Computed values

We ran DD-RSH-CAM on Mo on Sb's site in stibnite Sb2S3 (Pnma) (on the 4c site with 5 S neighbours at a mean 2.70 Å) and found that its distance from the Mo atom to its nearest neighbour, S (charge +3) is 2.21 Å, its displacement of the Mo atom from the lattice site (charge +3) is 0.27 Å, its distance from the Mo atom to its nearest neighbour, S (charge +2) is 2.27 Å, its displacement of the Mo atom from the lattice site (charge +2) is 0.24 Å, its distance from the Mo atom to its nearest neighbour, S (charge +1) is 2.41 Å and its displacement of the Mo atom from the lattice site (charge +1) is 0.33 Å.